Simulation summary

[DFT (PBEsol)] Cr2MnPd9 [P4/mmm], Cu substituting for Pd (site 3 of 4), 1 in 36: energy of substitution = 0.03 eV
[OFR2] strontium silicide (SrSi2) [R-3m, rhombohedral], K_{Sr}, 1 in 8 (remark: doubtful: it includes the strain energy of another functional's geometry): energy of substitution = 1.36 eV
[DFT (PBEsol)] 6H-ZnS, Si_{S} (site 1 of 3), 1 in 24: energy of substitution = 4.34 eV
[MACE-MPA-0 (machine-learned potential)] intermetallic Cr4Fe5 [I4/mmm, tetragonal], Co_{Cr}, 1 in 12: energy of substitution = 0.06 eV
[r²SCAN-L] KNbO3 [Pm], Zr substituting for K, 1 in 6 (remark: doubtful: it includes the strain energy of another functional's geometry): energy of substitution = 0.23 eV
[DFT (PBEsol)] CaZnHf2N4 [Cmcm], Lu substituting for Ca, 1 in 4: energy of substitution = -0.58 eV
[DFT (PBEsol)] intermetallic Ni13Au3 [Amm2, orthorhombic], Li_{Au} (next to 2 Au and 10 Ni), 1 in 6: energy of substitution = -0.69 eV
[MACE-MPA-0 (machine-learned potential)] uranium silicide (USi3) [Pm-3m, cubic], Lu_{U}, 1 in 8: energy of substitution = 0.89 eV